Calculated properties

Formula; Case; Theory; Remark; Nearest-neighbour Si_ads–Ru_surf distance [angstrom]; Shortest Si-Si bond length at the adsorbate/surface interface [angstrom]; Largest Si-H bond length inside the adsorbate [angstrom]
SiH₂ adsorbed on CsCl-type RuSi(110), Ru/Si termination, F precoverage 14.4 nm⁻²; simulation cell of 0.97 nm² in the surface plane; rev-vdW-DF2; "the surface itself rearranges; the layer rearranges into a lower form than its reference; an adsorbed state may be short-lived; the layer has a lower arrangement that the search missed; the search may have missed a lower arrangement of the layer; may include a further rebuilding of the surface; the layer is metastable"; 2.38; 2.83; 1.49